Calculated properties

HISS+SOC run on Ag2SrGeS4 [I222, No. 23], (001) surface plane, 7.6 Å slab finished: calculated bandgap energy = 3.10 eV [observed: bulk Ag2SrGeS4 (tetragonal): band gap 1.73 eV]
rVV10 run on Ge2MnSe4 [R-3m, No. 166], Fe atom occupying a Mn lattice site (Fe_Mn), substituted fraction x = 1/4 (remark: doubtful) finished: N(E) within ~0.4 eV of EF = 0.419 states/eV per atom, spin polarization ratio near the Fermi energy = 12.95 %, total spin magnetic moment of the cell = 7.89 μ_B, largest single-site spin moment (m_max) = 3.209 μ_B